Simulation summary

W (Im-3m), ordered alloy with Sb on 1 of 16 W sites, neutral W₁₅Sb supercell, space group Pm-3m; r2SCAN; mean lattice constant a (of the host's cell) 3.180 Å
gallium arsenide (GaAs) (F-43m), ordered alloy with N on 1 of 8 As sites, F-43m Ga₈As₇N simulation cell, zero net charge; PBEsol; mean lattice constant a (of the host's cell) 5.522 Å
Mo (Im-3m), ordered alloy with Pd on 1 of 16 Mo sites, neutral Mo₁₅Pd supercell, space group Pm-3m; r2SCAN; mean lattice constant a (of the host's cell) 3.150 Å
Si (Fd-3m), ordered alloy with S on 1 of 16 Si sites, R3m Si₁₅S simulation cell, zero net charge; RPBE (remark: a metastable form, as the cell has a lower one with no load); mean lattice constant a (of the host's cell) 5.496 Å; mean cell angle α (of the host's cell) 89.34 degrees; mean cell angle β (of the host's cell) 89.34 degrees; mean cell angle γ (of the host's cell) 89.34 degrees
Ru (P63/mmc), ordered alloy with Pb on 1 of 16 Ru sites, neutral Ru15Pb cell of symmetry P-6m2; r2SCAN; mean lattice constant a (of the host's cell) 2.735 Å; mean lattice constant c (of the host's cell) 4.331 Å
titanium nitride (TiN) (Fm-3m), ordered alloy with S on 1 of 8 N sites, neutral Ti8N7S cell of symmetry Fm-3m; RPBE; mean lattice constant a (of the host's cell) 4.380 Å
indium phosphide (InP) (F-43m), ordered alloy with As on 1 of 8 P sites, F-43m In₈P₇As simulation cell, zero net charge; r2SCAN; mean lattice constant a (of the host's cell) 5.931 Å